Relaxed structures from a DFT study of these cases:
- tetrakis(dimethylamido)hafnium adsorbed on a full inhibitor layer of phenol (bound by phenol → C6H5O* + ½ H2; 2.5 per nm²) on bare Ru(0001)
- the reaction Hf(NMe2)4 → C8H23HfN4* + H* (by C-H scission; Hf(NMe2)4 = tetrakis(dimethylamido)hafnium) at a full inhibitor layer of phenol (bound by phenol → C6H5O* + ½ H2; 2.5 per nm²) on bare Ru(0001)
- the reaction [C6H5O]* + Hf(NMe2)4 → NMe2* + [C6H5O]Hf(NMe2)3* (Hf(NMe2)4 = tetrakis(dimethylamido)hafnium) at a full inhibitor layer of phenol (bound by phenol → C6H5O* + ½ H2; 2.5 per nm²) on bare Ru(0001)
- the reaction Hf(NMe2)4 → Hf(NMe2)3* + NMe2* (Hf(NMe2)4 = tetrakis(dimethylamido)hafnium) at a full inhibitor layer of phenol (bound by phenol → C6H5O* + ½ H2; 2.5 per nm²) on bare Ru(0001)
- tetrakis(dimethylamido)hafnium adsorbed on a full inhibitor layer of phenol (bound by phenol → C6H5O* + ½ H2; 2.5 per nm²), less one molecule per cell, on bare Ru(0001)
- the reaction Hf(NMe2)4 → C8H23HfN4* + H* (by C-H scission; Hf(NMe2)4 = tetrakis(dimethylamido)hafnium) at a full inhibitor layer of phenol (bound by phenol → C6H5O* + ½ H2; 2.5 per nm²), less one molecule per cell, on bare Ru(0001)
- the reaction Hf(NMe2)4 → Hf(NMe2)3* + NMe2* (Hf(NMe2)4 = tetrakis(dimethylamido)hafnium) at a full inhibitor layer of phenol (bound by phenol → C6H5O* + ½ H2; 2.5 per nm²), less one molecule per cell, on bare Ru(0001)
- the reaction [C6H5O]* + Hf(NMe2)4 → NMe2* + [C6H5O]Hf(NMe2)3* (Hf(NMe2)4 = tetrakis(dimethylamido)hafnium) at a full inhibitor layer of phenol (bound by phenol → C6H5O* + ½ H2; 2.5 per nm²), less one molecule per cell, on bare Ru(0001)

They can include metastable forms and reference structures, such as a clean host or a free molecule. Learned potentials proposed many of the starting structures, and made any amorphous part.

A slab (C32H44HfN4O4Ru100), relaxed in r2SCAN+rVV10 with the first 50 atoms held:
185
Lattice="13.485 0 0 -6.7425 11.6784 0 0 0 30" pbc="T T F"
Ru 0 1.557 6
Ru 2.697 1.557 6
Ru 5.394 1.557 6
Ru 8.091 1.557 6
Ru 10.788 1.557 6
Ru -1.349 3.893 6
Ru 1.348 3.893 6
Ru 4.045 3.893 6
Ru 6.742 3.893 6
Ru 9.439 3.893 6
Ru -2.697 6.229 6
Ru 0 6.229 6
Ru 2.697 6.229 6
Ru 5.394 6.229 6
Ru 8.091 6.229 6
Ru -4.046 8.564 6
Ru -1.349 8.564 6
Ru 1.348 8.564 6
Ru 4.045 8.564 6
Ru 6.742 8.564 6
Ru -5.394 10.9 6
Ru -2.697 10.9 6
Ru 0 10.9 6
Ru 2.697 10.9 6
Ru 5.394 10.9 6
Ru 1.348 0.779 8.126
Ru 4.045 0.779 8.126
Ru 6.742 0.779 8.126
Ru 9.439 0.779 8.126
Ru 12.136 0.779 8.126
Ru 0 3.114 8.126
Ru 2.697 3.114 8.126
Ru 5.394 3.114 8.126
Ru 8.091 3.114 8.126
Ru 10.788 3.114 8.126
Ru -1.349 5.45 8.126
Ru 1.348 5.45 8.126
Ru 4.045 5.45 8.126
Ru 6.742 5.45 8.126
Ru 9.439 5.45 8.126
Ru -2.697 7.786 8.126
Ru 0 7.786 8.126
Ru 2.697 7.786 8.126
Ru 5.394 7.786 8.126
Ru 8.091 7.786 8.126
Ru -4.046 10.121 8.126
Ru -1.349 10.121 8.126
Ru 1.348 10.121 8.126
Ru 4.045 10.121 8.126
Ru 6.742 10.121 8.126
Ru 0.008 1.555 10.239
Ru 5.393 1.556 10.23
Ru 8.099 1.562 10.246
Ru -2.684 6.225 10.234
Ru 0.001 6.216 10.238
Ru 2.702 6.227 10.246
Ru -4.046 8.575 10.23
Ru 1.342 8.569 10.233
Ru 4.038 8.562 10.227
Ru 2.699 10.896 10.24
Ru 5.405 10.89 10.244
Ru 10.812 1.548 10.251
Ru 2.692 1.558 10.258
Ru -1.347 3.889 10.251
Ru 1.358 3.886 10.256
Ru 4.045 3.887 10.279
Ru 6.746 3.888 10.263
Ru 9.444 3.895 10.265
Ru 5.389 6.223 10.27
Ru 8.087 6.226 10.253
Ru -1.356 8.566 10.251
Ru 6.737 8.56 10.257
Ru -5.389 10.899 10.254
Ru -2.694 10.906 10.266
Ru -0.004 10.902 10.254
Ru 4.05 0.763 12.335
Ru 6.821 0.765 12.327
Ru 9.465 0.755 12.256
Ru 12.133 0.753 12.309
Ru 2.667 3.125 12.29
Ru 5.404 3.099 12.323
Ru 8.111 3.082 12.285
Ru 10.757 3.075 12.316
Ru 4.034 5.432 12.334
Ru 9.47 5.42 12.329
Ru -1.313 5.467 12.289
Ru 1.314 5.464 12.265
Ru 6.753 5.453 12.343
Ru -2.689 7.8 12.327
Ru -0.023 7.751 12.252
Ru 2.609 7.774 12.344
Ru 5.368 7.786 12.301
Ru 8.093 7.816 12.306
Ru -4.053 10.126 12.291
Ru -1.314 10.099 12.325
Ru 1.365 10.096 12.271
Ru 6.767 10.118 12.277
Ru 1.339 0.759 12.393
Ru 0.032 3.159 12.386
Ru 4.048 10.1 12.358
C 12.229 0.91 14.446
C 6.848 2.08 14.395
C 11.995 2.338 14.41
O 10.781 2.821 14.424
O 3.935 5.623 14.42
C -2.861 6.039 14.382
C 8.15 6.208 14.422
C 3.8 6.924 14.399
C 8.272 7.663 14.448
C 4.966 7.791 14.427
C -3.898 8.257 14.441
C 2.326 8.93 14.367
O -1.116 10.269 14.437
C -1.094 11.577 14.407
C 0.11 0.434 14.492
C 4.392 0.622 14.46
C 6.886 0.641 14.466
C 1.213 1.325 14.526
C 4.399 2.058 14.481
C 0.96 2.75 14.474
C 5.611 2.808 14.481
C -0.371 3.248 14.499
C 9.348 5.407 14.472
O 6.995 5.609 14.454
C -2.715 7.47 14.471
C 2.481 7.506 14.465
C 4.773 9.225 14.492
C 3.477 9.805 14.473
H -1.998 5.427 14.635
H 1.35 9.343 14.637
H 7.766 2.615 14.654
H -3.807 9.305 14.729
H 7.769 0.137 14.846
H 3.509 2.577 14.808
H 1.741 3.435 14.798
H 9.276 4.393 14.843
H 1.672 6.878 14.82
H 7.033 11.103 14.846
H 3.584 0.059 14.912
H 11.455 0.32 14.918
H 5.616 3.825 14.858
H -0.564 4.244 14.869
H 5.829 7.333 14.888
H -1.801 7.901 14.863
H 7.47 8.233 14.899
H 5.589 9.817 14.888
H 3.311 10.78 14.916
H 2.111 0.994 15.021
H -0.053 6.191 15.603
H -0.07 8.601 16.075
H 3.476 4.128 16.363
H 5.423 5.697 16.515
C -0.021 6.02 16.699
H 0.488 5.065 16.862
H 3.392 8.613 16.947
H -1.069 5.899 17.022
C -0.022 8.355 17.148
C 3.376 4.291 17.445
N 0.645 7.094 17.388
H -1.063 8.344 17.509
C 5.155 5.891 17.561
H 2.961 10.21 17.568
H 2.336 4.08 17.728
H 0.499 9.174 17.652
N 3.749 5.643 17.808
H 5.406 6.93 17.793
C 3.519 9.29 17.806
H 4.589 9.549 17.847
H 4.003 3.546 17.96
H 5.79 5.247 18.189
Hf 2.303 6.841 18.582
N 3.055 8.663 19.026
H 2.633 10.44 20.085
C 3.201 9.504 20.187
N 1.657 5.915 20.273
H -0.203 6.894 20.259
H 4.252 9.782 20.355
H 3.36 4.722 20.556
H -0.265 5.221 20.835
C 0.34 6.14 20.835
H 1.833 3.93 20.989
C 2.376 4.888 20.998
H 2.842 8.984 21.076
H 0.399 6.488 21.877
H 2.522 5.165 22.052

A slab (C24H20O4Ru100), relaxed in r2SCAN+rVV10 with the first 50 atoms held:
148
Lattice="13.485 0 0 -6.7425 11.6784 0 0 0 22.5" pbc="T T F"
Ru 0 1.557 6
Ru 2.697 1.557 6
Ru 5.394 1.557 6
Ru 8.091 1.557 6
Ru 10.788 1.557 6
Ru -1.349 3.893 6
Ru 1.348 3.893 6
Ru 4.045 3.893 6
Ru 6.742 3.893 6
Ru 9.439 3.893 6
Ru -2.697 6.229 6
Ru 0 6.229 6
Ru 2.697 6.229 6
Ru 5.394 6.229 6
Ru 8.091 6.229 6
Ru -4.046 8.564 6
Ru -1.349 8.564 6
Ru 1.348 8.564 6
Ru 4.045 8.564 6
Ru 6.742 8.564 6
Ru -5.394 10.9 6
Ru -2.697 10.9 6
Ru 0 10.9 6
Ru 2.697 10.9 6
Ru 5.394 10.9 6
Ru 1.348 0.779 8.126
Ru 4.045 0.779 8.126
Ru 6.742 0.779 8.126
Ru 9.439 0.779 8.126
Ru 12.136 0.779 8.126
Ru 0 3.114 8.126
Ru 2.697 3.114 8.126
Ru 5.394 3.114 8.126
Ru 8.091 3.114 8.126
Ru 10.788 3.114 8.126
Ru -1.349 5.45 8.126
Ru 1.348 5.45 8.126
Ru 4.045 5.45 8.126
Ru 6.742 5.45 8.126
Ru 9.439 5.45 8.126
Ru -2.697 7.786 8.126
Ru 0 7.786 8.126
Ru 2.697 7.786 8.126
Ru 5.394 7.786 8.126
Ru 8.091 7.786 8.126
Ru -4.046 10.121 8.126
Ru -1.349 10.121 8.126
Ru 1.348 10.121 8.126
Ru 4.045 10.121 8.126
Ru 6.742 10.121 8.126
Ru 0.008 1.554 10.239
Ru 5.393 1.557 10.229
Ru 8.1 1.563 10.246
Ru -2.684 6.225 10.234
Ru 0.001 6.216 10.236
Ru 2.704 6.227 10.246
Ru -4.045 8.575 10.231
Ru 1.343 8.571 10.232
Ru 4.038 8.563 10.23
Ru 2.7 10.896 10.24
Ru 5.403 10.889 10.246
Ru 10.812 1.548 10.252
Ru 2.692 1.558 10.258
Ru -1.347 3.889 10.251
Ru 1.357 3.885 10.256
Ru 4.045 3.887 10.278
Ru 6.746 3.888 10.264
Ru 9.444 3.895 10.264
Ru 5.389 6.223 10.271
Ru 8.087 6.226 10.251
Ru -1.357 8.568 10.25
Ru 6.737 8.561 10.256
Ru -5.389 10.898 10.255
Ru -2.695 10.907 10.268
Ru -0.003 10.902 10.254
Ru -0.023 7.753 12.248
Ru 4.051 0.764 12.335
Ru 6.822 0.766 12.323
Ru 9.466 0.755 12.257
Ru 12.133 0.754 12.309
Ru 2.668 3.125 12.289
Ru 5.403 3.099 12.325
Ru 8.112 3.083 12.287
Ru 10.759 3.078 12.316
Ru 4.036 5.429 12.335
Ru 9.472 5.424 12.323
Ru -1.31 5.468 12.289
Ru 1.314 5.463 12.262
Ru 6.756 5.454 12.345
Ru -2.687 7.801 12.329
Ru 2.606 7.772 12.347
Ru 5.367 7.784 12.303
Ru 8.093 7.816 12.303
Ru -4.053 10.128 12.293
Ru -1.313 10.102 12.326
Ru 1.365 10.096 12.27
Ru 6.765 10.118 12.278
Ru 1.341 0.758 12.389
Ru 0.032 3.16 12.388
Ru 4.046 10.097 12.371
C 12.226 0.919 14.444
C 6.865 2.09 14.387
C 12.003 2.351 14.412
O 10.792 2.839 14.424
O 3.936 5.605 14.423
C -2.841 6.078 14.39
C 8.166 6.222 14.418
C 3.794 6.905 14.397
C 8.275 7.678 14.443
C 4.956 7.779 14.427
C -3.899 8.284 14.434
C 2.303 8.9 14.392
O -1.107 10.282 14.438
C -1.084 11.59 14.405
C 0.102 0.432 14.487
C 4.405 0.64 14.461
C 6.899 0.651 14.459
C 1.212 1.315 14.522
C 4.417 2.076 14.491
C 0.97 2.741 14.471
C 5.631 2.821 14.484
C -0.356 3.253 14.505
C 9.373 5.433 14.468
O 7.016 5.614 14.453
C -2.708 7.509 14.478
C 2.472 7.478 14.468
C 4.751 9.213 14.501
C 3.45 9.781 14.493
H 7.786 2.622 14.643
H -1.971 5.473 14.641
H -3.82 9.335 14.717
H 1.324 9.303 14.664
H 7.782 0.144 14.836
H 3.532 2.599 14.828
H 1.759 3.418 14.792
H 9.311 4.42 14.842
H 1.663 6.837 14.805
H 7.019 11.098 14.838
H 3.6 0.08 14.92
H 11.446 0.335 14.913
H 5.641 3.84 14.855
H -0.538 4.249 14.886
H 5.818 7.323 14.894
H -1.798 7.954 14.863
H 7.467 8.24 14.892
H 5.562 9.808 14.899
H 3.283 10.755 14.938
H 2.109 0.977 15.013

A slab (C32H44HfN4O4Ru100), relaxed in r2SCAN+rVV10 with the first 50 atoms held:
185
Lattice="13.485 0 0 -6.7425 11.6784 0 0 0 30" pbc="T T F"
Ru 0 1.557 6
Ru 2.697 1.557 6
Ru 5.394 1.557 6
Ru 8.091 1.557 6
Ru 10.788 1.557 6
Ru -1.349 3.893 6
Ru 1.348 3.893 6
Ru 4.045 3.893 6
Ru 6.742 3.893 6
Ru 9.439 3.893 6
Ru -2.697 6.229 6
Ru 0 6.229 6
Ru 2.697 6.229 6
Ru 5.394 6.229 6
Ru 8.091 6.229 6
Ru -4.046 8.564 6
Ru -1.349 8.564 6
Ru 1.348 8.564 6
Ru 4.045 8.564 6
Ru 6.742 8.564 6
Ru -5.394 10.9 6
Ru -2.697 10.9 6
Ru 0 10.9 6
Ru 2.697 10.9 6
Ru 5.394 10.9 6
Ru 1.348 0.779 8.126
Ru 4.045 0.779 8.126
Ru 6.742 0.779 8.126
Ru 9.439 0.779 8.126
Ru 12.136 0.779 8.126
Ru 0 3.114 8.126
Ru 2.697 3.114 8.126
Ru 5.394 3.114 8.126
Ru 8.091 3.114 8.126
Ru 10.788 3.114 8.126
Ru -1.349 5.45 8.126
Ru 1.348 5.45 8.126
Ru 4.045 5.45 8.126
Ru 6.742 5.45 8.126
Ru 9.439 5.45 8.126
Ru -2.697 7.786 8.126
Ru 0 7.786 8.126
Ru 2.697 7.786 8.126
Ru 5.394 7.786 8.126
Ru 8.091 7.786 8.126
Ru -4.046 10.121 8.126
Ru -1.349 10.121 8.126
Ru 1.348 10.121 8.126
Ru 4.045 10.121 8.126
Ru 6.742 10.121 8.126
Ru 5.392 1.547 10.239
Ru 0.008 1.557 10.244
Ru -1.35 3.886 10.25
Ru 1.356 3.885 10.248
Ru -2.687 6.221 10.224
Ru 0 6.21 10.219
Ru 2.704 6.234 10.245
Ru 8.08 6.24 10.248
Ru -4.039 8.579 10.235
Ru -1.356 8.566 10.239
Ru 1.348 8.571 10.234
Ru 4.043 8.564 10.229
Ru 2.701 10.897 10.243
Ru 5.401 10.896 10.246
Ru 2.698 1.553 10.261
Ru 8.092 1.558 10.261
Ru 10.806 1.551 10.256
Ru 4.044 3.887 10.27
Ru 6.746 3.893 10.259
Ru 9.444 3.892 10.252
Ru 5.391 6.229 10.273
Ru 6.741 8.563 10.266
Ru -5.389 10.899 10.255
Ru -2.714 10.917 10.251
Ru -0.001 10.903 10.257
Ru 9.457 0.756 12.268
Ru 12.126 0.766 12.311
Ru 2.668 3.127 12.281
Ru 5.402 3.118 12.305
Ru 8.11 3.098 12.29
Ru 10.748 3.095 12.317
Ru 4.02 5.424 12.324
Ru 6.773 5.449 12.344
Ru 9.465 5.445 12.28
Ru -1.313 5.483 12.278
Ru 1.32 5.472 12.253
Ru -2.671 7.794 12.333
Ru -0.028 7.765 12.259
Ru 2.617 7.777 12.338
Ru 5.376 7.787 12.329
Ru 8.089 7.837 12.349
Ru -4.05 10.145 12.31
Ru -1.341 10.105 12.273
Ru 1.342 10.111 12.297
Ru 4.031 10.109 12.341
Ru 6.754 10.128 12.277
Ru 4.082 0.741 12.39
Ru 1.335 0.76 12.415
Ru 6.809 0.75 12.365
Ru 0.03 3.176 12.385
H -0.094 9.262 13.338
C 6.839 2.35 14.281
C 12.246 0.961 14.443
C 4.399 2.15 14.416
C 11.999 2.388 14.41
O 10.779 2.854 14.431
C 5.557 2.988 14.428
O 3.816 5.54 14.428
C 9.522 5.639 14.434
C 8.213 6.25 14.423
C -2.797 6.489 14.44
C 3.769 6.845 14.403
C -4.195 8.499 14.389
C 2.495 8.966 14.401
C 0.132 0.489 14.502
C 1.227 1.391 14.535
C 0.961 2.817 14.473
H 7.723 2.973 14.496
C -0.376 3.308 14.498
O 7.142 5.507 14.459
C 2.511 7.536 14.469
C 5.001 7.606 14.456
C 8.11 7.7 14.487
C -2.891 7.908 14.478
C 4.952 9.036 14.5
C 3.71 9.738 14.482
C 4.508 0.711 14.553
C 6.982 0.935 14.555
H -4.279 9.562 14.644
H 3.476 2.616 14.732
H -1.844 6.035 14.71
H 1.571 9.483 14.665
C 5.817 0.176 14.834
H 1.738 3.509 14.788
H 5.489 4.001 14.801
H -0.592 4.311 14.846
H 9.617 4.632 14.823
H 1.644 6.964 14.773
H -2.074 8.522 14.828
H 5.83 9.572 14.841
H 11.479 0.379 14.933
H 7.928 0.569 14.946
H 5.825 7.038 14.861
H 7.238 8.137 14.942
H -6.435 11.166 14.881
H 3.707 0.167 15.042
H 2.134 1.068 15.023
H 3.635 10.709 14.951
H -0.157 8.27 15.366
O -0.828 10.699 15.486
C -0.161 7.791 16.344
H 0.046 6.718 16.398
H -3.152 9.103 16.936
H 1.966 9.991 16.934
H 4.143 2.613 17.122
H 6.519 2.976 17.073
N -0.405 8.478 17.382
Hf -0.832 10.866 17.54
H 7.618 1.752 17.732
H 3.485 1.106 17.791
N 5.586 1.207 17.776
H -4.466 9.914 17.805
C 4.287 1.841 17.892
C 6.634 2.21 17.852
C -3.486 9.426 17.926
C 2.155 10.37 17.943
H 2.926 11.152 17.863
H -3.655 8.514 18.523
H 2.595 9.542 18.522
N -2.518 10.31 18.539
N 0.941 10.877 18.545
H -0.174 6.733 18.57
C -0.385 7.801 18.671
H 6.618 2.732 18.822
H 4.17 2.34 18.868
H -1.347 7.951 19.161
H 0.375 8.274 19.296
H 8.676 0.548 19.833
C -2.938 10.753 19.848
H -3.919 11.25 19.812
C 1.177 11.427 19.859
H 7.001 0.178 20.265
H -2.221 11.467 20.259
H -3.026 9.914 20.556
H 1.538 10.664 20.566

A slab (C32H44HfN4O4Ru100), relaxed in r2SCAN+rVV10 with the first 50 atoms held:
185
Lattice="13.485 0 0 -6.7425 11.6784 0 0 0 30" pbc="T T F"
Ru 0 1.557 6
Ru 2.697 1.557 6
Ru 5.394 1.557 6
Ru 8.091 1.557 6
Ru 10.788 1.557 6
Ru -1.349 3.893 6
Ru 1.348 3.893 6
Ru 4.045 3.893 6
Ru 6.742 3.893 6
Ru 9.439 3.893 6
Ru -2.697 6.229 6
Ru 0 6.229 6
Ru 2.697 6.229 6
Ru 5.394 6.229 6
Ru 8.091 6.229 6
Ru -4.046 8.564 6
Ru -1.349 8.564 6
Ru 1.348 8.564 6
Ru 4.045 8.564 6
Ru 6.742 8.564 6
Ru -5.394 10.9 6
Ru -2.697 10.9 6
Ru 0 10.9 6
Ru 2.697 10.9 6
Ru 5.394 10.9 6
Ru 1.348 0.779 8.126
Ru 4.045 0.779 8.126
Ru 6.742 0.779 8.126
Ru 9.439 0.779 8.126
Ru 12.136 0.779 8.126
Ru 0 3.114 8.126
Ru 2.697 3.114 8.126
Ru 5.394 3.114 8.126
Ru 8.091 3.114 8.126
Ru 10.788 3.114 8.126
Ru -1.349 5.45 8.126
Ru 1.348 5.45 8.126
Ru 4.045 5.45 8.126
Ru 6.742 5.45 8.126
Ru 9.439 5.45 8.126
Ru -2.697 7.786 8.126
Ru 0 7.786 8.126
Ru 2.697 7.786 8.126
Ru 5.394 7.786 8.126
Ru 8.091 7.786 8.126
Ru -4.046 10.121 8.126
Ru -1.349 10.121 8.126
Ru 1.348 10.121 8.126
Ru 4.045 10.121 8.126
Ru 6.742 10.121 8.126
Ru 5.392 1.548 10.239
Ru 0.009 1.557 10.244
Ru 1.356 3.885 10.249
Ru -2.686 6.221 10.223
Ru -0.001 6.21 10.219
Ru 2.703 6.234 10.245
Ru 8.08 6.239 10.248
Ru -4.039 8.58 10.235
Ru -1.356 8.567 10.239
Ru 1.349 8.571 10.234
Ru 4.042 8.564 10.229
Ru 2.702 10.898 10.244
Ru 5.401 10.897 10.246
Ru 2.698 1.553 10.262
Ru 8.092 1.557 10.26
Ru 10.805 1.552 10.255
Ru -1.349 3.887 10.251
Ru 4.044 3.887 10.272
Ru 6.747 3.893 10.259
Ru 9.444 3.893 10.253
Ru 5.39 6.229 10.272
Ru 6.741 8.563 10.265
Ru -5.388 10.9 10.256
Ru -2.713 10.917 10.252
Ru -0.001 10.903 10.256
Ru 9.457 0.756 12.269
Ru 12.127 0.767 12.31
Ru 2.668 3.127 12.282
Ru 5.402 3.119 12.307
Ru 8.11 3.098 12.29
Ru 10.749 3.094 12.319
Ru 4.021 5.426 12.326
Ru 9.467 5.445 12.28
Ru -1.312 5.484 12.281
Ru 1.319 5.472 12.254
Ru 6.77 5.452 12.341
Ru -2.673 7.797 12.33
Ru -0.027 7.767 12.26
Ru 2.618 7.776 12.338
Ru 5.373 7.786 12.325
Ru 8.089 7.835 12.347
Ru -4.047 10.144 12.31
Ru -1.339 10.105 12.273
Ru 1.342 10.111 12.294
Ru 4.034 10.109 12.342
Ru 6.753 10.128 12.278
Ru 4.082 0.741 12.391
Ru 1.335 0.758 12.414
Ru 6.809 0.751 12.359
Ru 0.03 3.174 12.386
H -0.099 9.258 13.342
C 6.838 2.362 14.277
C 12.251 0.96 14.442
C 4.4 2.152 14.416
C 12.005 2.388 14.41
O 10.785 2.856 14.432
C 5.555 2.995 14.429
O 3.825 5.547 14.43
C 9.509 5.634 14.43
C 8.204 6.255 14.422
C -2.804 6.477 14.421
C 3.775 6.852 14.403
C -4.19 8.496 14.394
C 2.49 8.966 14.415
C 0.137 0.488 14.503
C 6.987 0.946 14.546
C 1.232 1.388 14.537
C 0.968 2.813 14.474
H 7.719 2.989 14.493
C -0.368 3.306 14.499
O 7.129 5.517 14.459
C 2.513 7.538 14.473
C 5.002 7.619 14.45
C 8.11 7.705 14.488
C -2.89 7.898 14.473
C 4.946 9.051 14.488
C 3.7 9.745 14.485
C 4.515 0.713 14.553
H -4.269 9.559 14.65
H 3.477 2.616 14.734
H -1.853 6.015 14.688
H 1.566 9.48 14.679
C 5.827 0.182 14.831
H 1.746 3.506 14.787
H 5.483 4.008 14.802
H -0.583 4.309 14.847
H 9.599 4.63 14.826
H 1.65 6.961 14.778
H -2.068 8.503 14.825
H 5.823 9.591 14.829
H 11.484 0.378 14.933
H 7.935 0.586 14.939
H 5.828 7.057 14.859
H 7.237 8.15 14.934
H -6.43 11.164 14.88
H 3.717 0.166 15.047
H 2.139 1.063 15.024
H 3.62 10.716 14.954
H -0.149 8.271 15.356
O -0.811 10.706 15.484
C -0.18 7.786 16.33
H 0.004 6.709 16.38
H -3.163 9.182 16.917
H 1.989 9.887 16.977
H 4.257 2.656 17.124
H 6.643 2.953 17.054
N -0.428 8.47 17.369
Hf -0.803 10.867 17.54
H 7.712 1.704 17.715
H 3.564 1.17 17.804
N 5.666 1.215 17.774
C 6.742 2.189 17.837
H -4.455 10.047 17.768
C 4.385 1.884 17.896
C -3.498 9.516 17.903
H 2.968 11.031 17.905
C 2.171 10.275 17.983
H -0.234 6.716 18.549
H -3.717 8.611 18.493
N -2.503 10.354 18.536
H 2.574 9.443 18.583
N 0.964 10.83 18.557
C -0.449 7.783 18.653
H 6.745 2.718 18.804
H 4.289 2.389 18.871
H -1.428 7.927 19.111
H 0.288 8.252 19.306
H 8.73 0.475 19.848
C -2.914 10.793 19.848
H -3.877 11.326 19.813
C 1.198 11.386 19.87
H 7.033 0.18 20.253
H -2.175 11.475 20.273
H -3.038 9.949 20.544
H 1.514 10.618 20.592

A slab (C32H44HfN4O4Ru100), relaxed in r2SCAN+rVV10 with the first 50 atoms held:
185
Lattice="13.485 0 0 -6.7425 11.6784 0 0 0 30" pbc="T T F"
Ru 0 1.557 6
Ru 2.697 1.557 6
Ru 5.394 1.557 6
Ru 8.091 1.557 6
Ru 10.788 1.557 6
Ru -1.349 3.893 6
Ru 1.348 3.893 6
Ru 4.045 3.893 6
Ru 6.742 3.893 6
Ru 9.439 3.893 6
Ru -2.697 6.229 6
Ru 0 6.229 6
Ru 2.697 6.229 6
Ru 5.394 6.229 6
Ru 8.091 6.229 6
Ru -4.046 8.564 6
Ru -1.349 8.564 6
Ru 1.348 8.564 6
Ru 4.045 8.564 6
Ru 6.742 8.564 6
Ru -5.394 10.9 6
Ru -2.697 10.9 6
Ru 0 10.9 6
Ru 2.697 10.9 6
Ru 5.394 10.9 6
Ru 1.348 0.779 8.126
Ru 4.045 0.779 8.126
Ru 6.742 0.779 8.126
Ru 9.439 0.779 8.126
Ru 12.136 0.779 8.126
Ru 0 3.114 8.126
Ru 2.697 3.114 8.126
Ru 5.394 3.114 8.126
Ru 8.091 3.114 8.126
Ru 10.788 3.114 8.126
Ru -1.349 5.45 8.126
Ru 1.348 5.45 8.126
Ru 4.045 5.45 8.126
Ru 6.742 5.45 8.126
Ru 9.439 5.45 8.126
Ru -2.697 7.786 8.126
Ru 0 7.786 8.126
Ru 2.697 7.786 8.126
Ru 5.394 7.786 8.126
Ru 8.091 7.786 8.126
Ru -4.046 10.121 8.126
Ru -1.349 10.121 8.126
Ru 1.348 10.121 8.126
Ru 4.045 10.121 8.126
Ru 6.742 10.121 8.126
Ru 10.804 1.54 10.241
Ru 2.694 1.565 10.249
Ru 5.392 1.559 10.23
Ru 8.095 1.562 10.246
Ru 0.011 6.217 10.245
Ru -4.043 8.57 10.225
Ru 1.345 8.569 10.242
Ru 4.039 8.565 10.218
Ru 6.746 8.564 10.238
Ru 2.698 10.901 10.239
Ru 5.401 10.901 10.248
Ru -0.009 1.542 10.253
Ru -1.344 3.889 10.251
Ru 1.361 3.893 10.269
Ru 4.044 3.89 10.27
Ru 6.748 3.891 10.255
Ru 9.44 3.893 10.263
Ru -2.678 6.218 10.256
Ru 2.703 6.221 10.276
Ru 5.396 6.216 10.269
Ru 8.096 6.222 10.256
Ru -1.351 8.567 10.27
Ru -5.395 10.9 10.255
Ru -2.687 10.904 10.264
Ru -0.005 10.905 10.264
Ru 1.338 0.742 12.277
Ru 4.003 0.772 12.344
Ru 6.794 0.774 12.317
Ru 9.451 0.788 12.26
Ru 0.022 3.08 12.279
Ru 2.67 3.101 12.295
Ru 5.406 3.112 12.33
Ru 8.129 3.082 12.281
Ru 10.777 3.07 12.273
Ru -1.296 5.431 12.32
Ru 1.301 5.441 12.326
Ru -2.685 7.796 12.332
Ru -0.006 7.784 12.263
Ru 2.651 7.792 12.316
Ru 5.402 7.787 12.274
Ru 8.111 7.814 12.303
Ru -4.082 10.13 12.281
Ru -1.322 10.106 12.343
Ru 1.356 10.12 12.295
Ru 4.042 10.144 12.326
Ru 6.783 10.142 12.286
Ru 12.144 0.806 12.408
Ru 4.037 5.441 12.351
Ru 6.761 5.449 12.352
Ru 9.472 5.395 12.355
O 0.313 5.772 14.208
C 5.111 9.313 14.292
C 4.138 2.058 14.448
C 6.585 2.171 14.435
H 0.016 2.714 14.424
O 3.983 5.772 14.431
C -2.818 5.875 14.368
C 8.204 6.165 14.43
C 3.911 7.072 14.376
C -2.609 7.31 14.448
C 8.386 7.617 14.435
C 5.151 7.843 14.402
C -3.752 8.152 14.443
C 2.626 9.215 14.391
C -1.288 11.619 14.425
C 4.177 0.626 14.484
C 6.673 0.731 14.46
N 12.144 1.06 14.472
H 10.955 2.836 14.458
C 5.332 2.856 14.489
C 9.361 5.316 14.499
O 7.021 5.614 14.481
C 2.646 7.771 14.454
H 6.022 9.879 14.53
C 3.84 10 14.469
O -1.243 10.314 14.465
H -1.989 5.225 14.641
H 0.749 1.1 14.708
H 3.2 2.53 14.728
H 7.474 2.741 14.706
H 6.02 7.288 14.737
H 1.691 9.704 14.678
H 10.065 1.315 14.754
H 2.313 4.242 14.83
H 1.782 7.237 14.828
H -1.67 7.696 14.829
H -3.609 9.185 14.754
H 3.832 11.017 14.831
H 3.336 0.07 14.885
H 7.557 0.258 14.874
C -0.147 1.703 14.922
H 5.291 3.876 14.857
H 9.22 4.31 14.876
H 7.631 8.213 14.937
C 11.025 1.814 14.953
C 0.523 5.22 15.412
C 1.609 4.364 15.643
H -0.17 1.943 15.998
H 11.103 2.031 16.032
H -5.437 10.351 16.08
H 6.466 11.099 16.341
H -1.136 6.215 16.372
C -0.337 5.497 16.491
H 5.753 6.032 16.639
Hf 4.772 8.854 16.699
C 7.231 10.467 16.811
C 1.783 3.74 16.868
H 4.259 5.154 16.934
H 2.631 3.078 17.013
H 1.882 9.503 16.992
H 1.973 11.274 16.968
N 6.682 9.182 17.211
H 8.528 8.158 17.266
C 4.938 5.903 17.357
C 2.282 10.372 17.522
N 4.241 7.154 17.613
C -0.159 4.858 17.714
N 3.723 10.292 17.661
H -5.855 11.021 17.673
C 0.885 3.962 17.91
C 7.651 8.355 17.9
H 10.754 0.685 17.991
H 2.35 6.313 18.038
H 7.207 7.399 18.177
H 5.361 5.501 18.289
H -0.845 5.078 18.525
C 3.107 6.958 18.499
H 1.789 10.406 18.503
C 4.236 11.39 18.453
H 5.317 11.311 18.571
H 2.647 7.914 18.753
H 8.008 8.847 18.815
H 1.018 3.471 18.866
H 3.424 6.479 19.436
H 3.787 11.396 19.456
